Computed values

ZnO, doped with 10^18.3 cm⁻³ Li, grown at 1300 °C with anion share 0.9 and 10^−0.5 bar of hydrogen by r²SCAN (remark: hydrogen from H2 or its compound with the anion, whichever gives it the lower chemical potential) → Fermi level position at 300 K 0.164 eV, thermal ionisation energy of the acceptor 0.234 eV, base-10 logarithm of the equilibrium solubility in cm⁻³ 21.22, chemical potential excess over saturation -1.43 eV
GaN (dopant: Mg, doping density: 10^15.2/cm³, growth: 800 °C at anion share 1) by r²SCAN → Fermi level position at 300 K 0.287 eV, thermal ionisation energy of the acceptor 0.218 eV